Calculated properties

formula & symmetry & method & remark & excess enthalpy over a mechanical mixture of I4/mmm PtPd$_{4}$Ag$_{4}$ and I4/mmm PtPd$_{4}$Au$_{4}$ [meV/atom] \\
\hline
Au$_{2}$Ag$_{2}$Pd$_{4}$Pt & #71 & SCAN+rVV10 & doubtful: it includes the strain energy of another functional's geometry & -15.59 \\